First-principles data

crystal, space group, system, theory, remark, principal ²⁹Si hyperfine value (smallest in size) [MHz], principal ²⁹Si hyperfine value (middle in size) [MHz], principal ²⁹Si hyperfine value (largest in size) [MHz]
diamond cubic Si, Fd-3m, "interstitial C next to interstitial H, charge 0, spin 1/2, about C1 symmetry, nucleus: Si with 4 Si at 2.36 to 2.43 Å, 5.69 Å from the atom with the most spin", HSE06 hybrid DFT, the isotropic part lacks core polarization, -65.6, -66.0, -80.1